DFT results

Within RPBE, S at the Σ3 (112)[1-10] symmetric tilt grain boundary in fcc Cu (one solute atom per 0.63 nm²) (remark: the same calculation in r2SCAN missed its lab check) is found to have an E_seg at the most favorable segregation site, relative to a substitutional site in bulk Cu (negative if bound) of -0.40 eV.